Calculated properties

[DD-PBE0 on HSE06 geometries] monoclinic HfO₂ [P2₁/c, #14], Hg_{Hf} defect, charge -1, spin 1/2, about C1 symmetry, nucleus: O with 3 Hf at 2.05 to 2.14 Å, 2.67 Å from the atom with the most spin: isotropic ¹⁷O hyperfine coupling a = -3.85 MHz, axial ¹⁷O hyperfine coupling b (A∥ = a + 2b) = -4.74 MHz, quadrupole coupling eQVzz/h of ¹⁷O = -0.57 MHz, net spin on the atom (in its Voronoi cell) = 0.027 electrons
[PBEsol on HSE06 geometries] monoclinic O₂Zr [P2₁/c, #14], C_{O}–Mg_{Zr} complex, charge -1, spin 1/2, on the O site with 3 Zr at a mean 2.09 Å, about C1 symmetry, nucleus: O with 4 Zr at 2.15 to 2.29 Å, 4.77 Å from the atom with the most spin (remark: this charge is never the stable one): isotropic ¹⁷O hyperfine coupling a = -4.42 MHz, axial ¹⁷O hyperfine coupling b (A∥ = a + 2b) = -1.26 MHz, quadrupole coupling eQVzz/h of ¹⁷O = -0.53 MHz, net spin on the atom (in its Voronoi cell) = 0.008 electrons
[DD-PBE0 on HSE06 geometries] sapphire (Al₂O₃), Pd_{Al} defect, charge -2, spin 1/2, about C1 symmetry, nucleus: O with 3 Al at 1.80 to 1.92 Å and 1 Pd at 2.30 Å, 2.3 Å from the atom with the most spin: isotropic ¹⁷O hyperfine coupling a = -49.1 MHz, axial ¹⁷O hyperfine coupling b (A∥ = a + 2b) = -9.67 MHz, net spin on the atom (in its Voronoi cell) = 0.057 electrons